formula; system; theory; remark; relative energy E_rel (bulk P42/mnm rutile = 0) [meV per cation]; bulk energy difference ΔE (parent crystal minus P42/mnm rutile) [meV per cation]
a free-standing (110) film of 6 cation layers cut from α-PbO2-type (Pbcn) TiO2; indexed on a 4.5 × 5.5 × 4.9 Å cell, bare; r2SCAN+rVV10; "not checked against measurements; these methods wrongly put other TiO2 phases below rutile"; 228.3; -26.6